When trigonal Mn7Ti5 [P-3m1, No. 164] is calculated with r2SCAN, the Ti-3d N(EF) per eV per Ti atom is 0.54 and the Mn-3d N(EF) per eV per Mn atom is 0.57.